With PBE, we obtain for MgCd2ZnTe4 (space group Cm) (-0.5% uniaxial strain along [001]) a first-shell Zn bond distance (max.) of 2.734 angstrom and a mean transverse normal strain of 0.159 %.